Computed values

the gas-phase protolysis Co(EtCp)2 + HCOOH → Co(EtCp)(HCOO) + EtCpH (EtCpH: 1-ethylcyclopentadiene) was studied in PBE0-D3(BJ)//ωB97X-D3(BJ) (remark: the same calculation in ωB97M-V missed its lab check on transition metals' reaction enthalpies; a ground state's spin is unsure), where its ΔH of reaction at 298 K equals 19.5 kJ mol⁻¹.
the gas-phase conversion of SiH(CH₃)₃ to SiBr(CH₃)₃ via protonolysis by HBr with release of H₂ was studied in CCSD(T)//ωB97X-D3(BJ), where its ΔH of reaction at 298 K equals -98.2 kJ mol⁻¹.
Within r²SCAN-D4//ωB97X-D3(BJ), the exchange reaction NbCl₅(g) + GeH₄(g) → NbHCl₄(g) + GeH₃Cl(g) (remark: not checked against measurements) is found to have a ΔH of reaction at 298 K of 48.6 kJ mol⁻¹.
Within r²SCAN-D4//ωB97X-D3(BJ), the exchange reaction TaH₃I₂(g) + SiH₄(g) → TaH₄I(g) + SiH₃I(g) (remark: not checked against measurements) is found to have a ΔH of reaction at 298 K of 121.3 kJ mol⁻¹.
the gas-phase conversion of MoH₃Cl₂ to MoH₄Cl via protonolysis by H₂ with release of HCl was studied in PW6B95-D3(BJ)//ωB97X-D3(BJ) (remark: the same calculation in ωB97M-V missed its lab check on transition metals' reaction enthalpies), where its ΔH of reaction at 298 K equals 147.8 kJ mol⁻¹.
Within CCSD(T)//ωB97X-D3(BJ), the gas-phase protolysis SiH(N(CH3)2)(OH)2 + H2O → Si(N(CH3)2)(OH)3 + H2 is found to have a ΔH of reaction at 298 K of -108.5 kJ mol⁻¹.
Within CCSD(T)//ωB97X-D3(BJ), the silyl-transfer reaction CuI + Si₂Cl₆ → Cu(SiCl₃) + SiCl₃I in the gas phase (remark: not checked against measurements) is found to have a ΔH of reaction at 298 K of 22.8 kJ mol⁻¹.
the gas-phase abstraction Rh(MeCp)(chd) + NH2 → Rh(cyclo[CH2CHCHCHCHCH])(MeCp) + NH3 (chd: 1,3-cyclohexadiene) was studied in r²SCAN-D4//ωB97X-D3(BJ) (remark: the same calculation in ωB97M-V missed its lab check on transition metals' reaction enthalpies), where its ΔH of reaction at 298 K equals -95.7 kJ mol⁻¹.
Within PBE0-D3(BJ)//ωB97X-D3(BJ), the gas-phase protolysis HfFI3 + HF → HfF2I2 + HI (remark: the same calculation in ωB97M-V missed its lab check on transition metals' reaction enthalpies) is found to have a ΔH of reaction at 298 K of -30.9 kJ mol⁻¹.
Within PBE0-D3(BJ)//ωB97X-D3(BJ), gas-phase protolytic ligand exchange between Ta(CH₃)₃Cl₂ and CH₃C(O)OH forming Ta(CH₃C(O)O)(CH₃)₂Cl₂ and CH₄ (remark: the same calculation in ωB97M-V missed its lab check on transition metals' reaction enthalpies) is found to have a ΔH of reaction at 298 K of -146.0 kJ mol⁻¹.
Within r²SCAN-D4//ωB97X-D3(BJ), the gas-phase protolysis ScCp2Cl + HCl → ScCpCl2 + CpH (remark: the same calculation in ωB97M-V missed its lab check on transition metals' reaction enthalpies) is found to have a ΔH of reaction at 298 K of -2.0 kJ mol⁻¹.
Within r²SCAN-D4//ωB97X-D3(BJ), the silyl-transfer reaction MoOF₄ + Si₂Cl₆ → MoO(SiCl₃)F₃ + SiCl₃F in the gas phase (remark: not checked against measurements) is found to have a ΔH of reaction at 298 K of -29.3 kJ mol⁻¹.
the gas-phase reaction Ru(dmbd)(CO)2 + Si(NH2)4 → RuH(NHSi(NH2)3)(dmbd)(CO)2 (second reactant: a molecular model of an amino group; surface modeled: silicon nitride; dmbd: 2,3-dimethylbutadiene) was studied in ωB97M-V//ωB97X-D3(BJ) (remark: not checked against measurements; the new group bends back onto the metal, which a surface may not allow), where its ΔH of reaction at 298 K equals -31.0 kJ mol⁻¹, its reaction Gibbs energy ΔrG at 100 °C and 1 bar equals 38.6 kJ mol⁻¹, its reaction Gibbs energy ΔrG at 200 °C and 1 bar equals 58.3 kJ mol⁻¹, its reaction Gibbs energy ΔrG at 300 °C and 1 bar equals 78.1 kJ mol⁻¹ and its reaction Gibbs energy ΔrG at 400 °C and 1 bar equals 97.9 kJ mol⁻¹.
the gas-phase conversion of MoOCl₃ to MoO(HCOO)Cl₂ via protonolysis by HCOOH with release of HCl was studied in PW6B95-D3(BJ)//ωB97X-D3(BJ) (remark: the same calculation in ωB97M-V missed its lab check on transition metals' reaction enthalpies), where its ΔH of reaction at 298 K equals -17.7 kJ mol⁻¹.
the gas-phase oxidative addition RhCp + SiHCl3 → RhH(SiCl3)Cp was studied in PW6B95-D3(BJ)//ωB97X-D3(BJ) (remark: the same calculation in ωB97M-V missed its lab check on transition metals' reaction enthalpies; an atom bridges the metal and another atom in the product), where its ΔH of reaction at 298 K equals -209.5 kJ mol⁻¹.
the gas-phase protolysis Ti(NH2)2CpCl + NH3 → Ti(NH2)3Cp + HCl was studied in r²SCAN-D4//ωB97X-D3(BJ) (remark: the same calculation in ωB97M-V missed its lab check on transition metals' reaction enthalpies), where its ΔH of reaction at 298 K equals 101.7 kJ mol⁻¹.
Within r²SCAN-D4//ωB97X-D3(BJ), the gas-phase protolysis Al(CH3)2Cl + PH3 → Al(CH3)(PH2)Cl + CH4 is found to have a ΔH of reaction at 298 K of -48.1 kJ mol⁻¹.
Within CCSD(T)//ωB97X-D3(BJ), the gas-phase conversion of Ta(NH₂)₃Cl₂ to Ta(NH₂)₄Cl via protonolysis by NH₃ with release of HCl (remark: the same calculation in ωB97M-V missed its lab check on transition metals' reaction enthalpies) is found to have a ΔH of reaction at 298 K of 65.5 kJ mol⁻¹.
the oxidative addition Ru(CH₂CHCH₂)₂(g) + HI(g) → RuH(CH₂CHCH₂)₂I(g) was studied in ωB97M-V//ωB97X-D3(BJ) (remark: this method missed its lab check on transition metals' reaction enthalpies; a species has a lower, rearranged form), where its ΔH of reaction at 298 K equals -163.4 kJ mol⁻¹, its reaction Gibbs energy ΔrG at 100 °C and 1 bar equals -107.2 kJ mol⁻¹, its reaction Gibbs energy ΔrG at 200 °C and 1 bar equals -91.7 kJ mol⁻¹, its reaction Gibbs energy ΔrG at 300 °C and 1 bar equals -76.1 kJ mol⁻¹ and its reaction Gibbs energy ΔrG at 400 °C and 1 bar equals -60.5 kJ mol⁻¹.
Within PBE0-D3(BJ)//ωB97X-D3(BJ), the gas-phase ligand exchange Ru(acac)2(CO)2 + BH3 → RuH(acac)(CO)2 + BH2OC(CH3)(CHC(CH3)(O)) (acac: acetylacetonate) (remark: not checked against measurements) is found to have a ΔH of reaction at 298 K of -131.1 kJ mol⁻¹.
Within CCSD(T)//ωB97X-D3(BJ), the exchange reaction GaH(CH₃)₂(g) + AlH₃(g) → GaH₂(CH₃)(g) + AlH₂(CH₃)(g) (remark: not checked against measurements) is found to have a ΔH of reaction at 298 K of -6.9 kJ mol⁻¹.
the gas-phase protolysis Rh(CH2CHCH2)3 + PH3 → Rh(CH2CHCH2)2(PH2) + CH3CHCH2 was studied in r²SCAN-D4//ωB97X-D3(BJ) (remark: the same calculation in ωB97M-V missed its lab check on transition metals' reaction enthalpies), where its ΔH of reaction at 298 K equals -15.7 kJ mol⁻¹.
the gas-phase silylation Cu(acac)2 + SiHCl₃ = Cu(SiCl₃)(acac) + Hacac (Hacac: acetylacetone (enol), acac: acetylacetonate) was studied in PW6B95-D3(BJ)//ωB97X-D3(BJ) (remark: not checked against measurements), where its ΔH of reaction at 298 K equals 102.2 kJ mol⁻¹.
Within PW6B95-D3(BJ)//ωB97X-D3(BJ), the gas-phase ligand exchange Ni(Me-amd)2 + AlH3 → NiH(Me-amd) + AlH2(Me-amd) (Me-amd: N,N'-dimethylacetamidinate) (remark: not checked against measurements) is found to have a ΔH of reaction at 298 K of -54.7 kJ mol⁻¹.
the exchange reaction Pt(CH₃)₂(CO)₂(g) + GeH₄(g) → PtH(CH₃)(CO)₂(g) + GeH₃CH₃(g) was studied in PBE0-D3(BJ)//ωB97X-D3(BJ) (remark: not checked against measurements), where its ΔH of reaction at 298 K equals -29.3 kJ mol⁻¹.
Within PW6B95-D3(BJ)//ωB97X-D3(BJ), the gas-phase reaction Mo(MeCp)(CO)(NO) + SiF(OH)(OSiH3)2 → MoH(OSiF(OSiH3)2)(MeCp)(CO)(NO) (second reactant: a molecular model of a silanol beside a fluoride; surface modeled: silica) (remark: not checked against measurements; the path may end in a higher isomer of the product) is found to have a ΔH of reaction at 298 K of -129.9 kJ mol⁻¹.
Within r²SCAN-D4//ωB97X-D3(BJ), the gas-phase ligand exchange NiCl2 + Al(C2H5)3 → Ni(C2H5)Cl + Al(C2H5)2Cl (remark: not checked against measurements) is found to have a ΔH of reaction at 298 K of -52.5 kJ mol⁻¹.
Within CCSD(T)//ωB97X-D3(BJ), the exchange reaction Pt(CH₃)₂(CO)₂(g) + SiCl(CH₃)₃(g) → Pt(CH₃)Cl(CO)₂(g) + Si(CH₃)₄(g) (remark: not checked against measurements) is found to have a ΔH of reaction at 298 K of 15.1 kJ mol⁻¹.
the insertion reaction AlH(CH₃)₂ + SiHCl → Al(SiH₂Cl)(CH₃)₂ in the gas phase was studied in CCSD(T)//ωB97X-D3(BJ), where its ΔH of reaction at 298 K equals -187.0 kJ mol⁻¹.
the gas-phase protolysis Ru(acac)2(CO)2 + CH3CH(CH3)OH → Ru(CH3CH(CH3)O)(acac)(CO)2 + Hacac (Hacac: acetylacetone (enol), acac: acetylacetonate) was studied in PW6B95-D3(BJ)//ωB97X-D3(BJ) (remark: the same calculation in ωB97M-V missed its lab check on transition metals' reaction enthalpies), where its ΔH of reaction at 298 K equals 132.7 kJ mol⁻¹.
the vapor-phase abstraction reaction of Nb(CH₃)₃Cl₂ with chlorine atoms producing Nb(CH₂)(CH₃)₂Cl₂ and HCl was studied in PBE0-D3(BJ)//ωB97X-D3(BJ) (remark: the same calculation in ωB97M-V missed its lab check on transition metals' reaction enthalpies; a species has a lower, rearranged form), where its ΔH of reaction at 298 K equals -31.9 kJ mol⁻¹.